DFT results

Within ωB97M-V//ωB97X-D3(BJ), the gas-phase dissociation AlMe(OSiMe3)⁺ (rearranged) → AlMe⁺ + OSiMe3 (remark: not checked against measurements) is found to have a dissociation energy at 0 K of 5.77 eV. the gas-phase dissociation Ta(NEt)F3⁺ → TaF3 + NEt⁺ (rearranged) was studied in ωB97M-V//ωB97X-D3(BJ) (remark: not checked against measurements), where its dissociation energy at 0 K equals 3.24 eV. the dissociation of SO2I2⁻ into SOI2 and O⁻ in the gas phase was studied in ωB97M-V//ωB97X-D3(BJ) (remark: not checked against measurements), where its dissociation energy at 0 K equals 6.00 eV. Within ωB97M-V//ωB97X-D3(BJ), bond cleavage in isolated Bi(OH)2⁻ giving Bi(OH) + OH⁻ (remark: not checked against measurements) is found to have a dissociation energy at 0 K of 2.38 eV. Within ωB97M-V//ωB97X-D3(BJ), the gas-phase dissociation Fe(C4H6)(CO)3⁺ → Fe(CO)3⁺ + 1,3-C4H6 (ligand: butadiene) (remark: not checked against measurements; far from the other functionals) is found to have a dissociation energy at 0 K of 1.68 eV. Within ωB97M-V//ωB97X-D3(BJ), the gas-phase dissociation AsCl2(OtBu)⁻ → AsCl(OtBu)⁻ + Cl (remark: not checked against measurements) is found to have a dissociation energy at 0 K of 3.40 eV. the gas-phase dissociation TaCl2(OH)⁻ → TaCl(OH)⁻ + Cl was studied in ωB97M-V//ωB97X-D3(BJ) (remark: not checked against measurements; a ground state's spin is unsure), where its dissociation energy at 0 K equals 4.71 eV. Within ωB97M-V//ωB97X-D3(BJ), the gas-phase dissociation SiBr(NMe2)⁻ → SiBr⁻ + NMe2 (remark: not checked against measurements) is found to have a dissociation energy at 0 K of 3.13 eV. the reaction CH2⁺(g) → CH(g) + H⁺(g) was studied in ωB97M-V//ωB97X-D3(BJ) (remark: not checked against measurements), where its dissociation energy at 0 K equals 7.47 eV. Within ωB97M-V//ωB97X-D3(BJ), the gas-phase dissociation Mo(allyl)(CO)2⁻ → Mo(CO)2 + allyl⁻ (remark: not checked against measurements; a ground state's spin is unsure) is found to have a dissociation energy at 0 K of 4.17 eV. the gas-phase dissociation TaCl5(NMe3)⁻ → TaCl4(NMe3) + Cl⁻ was studied in ωB97M-V//ωB97X-D3(BJ) (remark: not checked against measurements), where its dissociation energy at 0 K equals 2.25 eV. the gas-phase dissociation MoCpBr2⁻ → MoBr2⁻ + Cp was studied in ωB97M-V//ωB97X-D3(BJ) (remark: not checked against measurements), where its dissociation energy at 0 K equals 3.16 eV.